Co2PtSe6 (C2/m) by r2SCAN+rVV10 → interband ε2 (3 eV) 11, interband ε2 (5 eV) 5.1
La2PtAl (Amm2, no. 38) by r2SCAN → interband ε2 (0.5 eV) 71, interband ε2 (0.75 eV) 49, interband ε2 (1 eV) 36, interband ε2 (1.25 eV) 29, interband ε2 (1.5 eV) 25, interband ε2 (2 eV) 18
Ni2PtSi4 (R-3m, no. 166) by r2SCAN → interband ε2 (0.5 eV) 36, interband ε2 (0.75 eV) 14, interband ε2 (1 eV) 8.9, interband ε2 (1.25 eV) 14, interband ε2 (1.5 eV) 20, interband ε2 (2 eV) 13
ScRhP (Pnma) by r2SCAN → interband ε2 (0.5 eV) 34, interband ε2 (0.75 eV) 15, interband ε2 (1 eV) 15, interband ε2 (1.25 eV) 17, interband ε2 (1.5 eV) 19, interband ε2 (2 eV) 17